Within r2SCANh, Y₅Al₁₂GeN₁₈ (#6) (ISPIN = 1) is found to have a formation energy from the elements of -1.53 eV atom⁻¹.

Within r2SCAN, Ba4Ta2O9 (P321) is found to have a formation energy from the elements of -3.25 eV atom⁻¹.

Within r2SCAN+rVV10, Mg₄Re₂Te₃O₂₀ (#147) is found to have a formation energy from the elements of -1.80 eV atom⁻¹.

Within r2SCAN, W₉Al (#123) is found to have a formation energy from the elements of 0.05 eV atom⁻¹.

Tl₂WO₆ (#150) was studied in HSE06, where its formation energy from the elements equals -1.23 eV atom⁻¹.

CsCuSnS₃ (#6) was studied in r2SCAN+rVV10, where its formation energy from the elements equals -0.73 eV atom⁻¹.

Within r2SCAN, Ni₂VSn (#139) is found to have a formation energy from the elements of -0.08 eV atom⁻¹.

TiVO₄(OH) (#9) was studied in r2SCAN+U+rVV10, where its formation energy from the elements equals -2.42 eV atom⁻¹.

SnGe2O6 (P42/mnm) was studied in r2SCAN+U, where its formation energy from the elements equals -1.90 eV atom⁻¹.

Ni₂SiTe (#160) was studied in r2SCAN, where its formation energy from the elements equals -0.30 eV atom⁻¹.

Li2SnO3 (C2/m) was studied in r2SCAN, where its formation energy from the elements equals -2.06 eV atom⁻¹.

Ta2O5 (C2/m) was studied in r2SCAN, where its formation energy from the elements equals -3.08 eV atom⁻¹. Measurements on Ta2O5 (phase not stated) find a formation enthalpy of -2090.9 kJ/mol (298 K).

SiO2 (C2/m) was studied in r2SCAN, where its formation energy from the elements equals -3.00 eV atom⁻¹. As measured, SiO2 (alpha quartz, P3121) has a formation enthalpy of -910.94 kJ/mol.

LiNH₂ (#18) was studied in vdW-DF3-opt2, where its formation energy from the elements equals -0.55 eV atom⁻¹. As measured, LiNH2 (tetragonal, I-4) has a formation enthalpy of -182 kJ/mol (298 K).

Within r2SCAN, SrBeGeO4 (Cc) is found to have a formation energy from the elements of -2.64 eV atom⁻¹.

Ga₃₂BiAs₈P₂₃ (#111) was studied in r2SCANh, where its formation energy from the elements equals -0.50 eV atom⁻¹.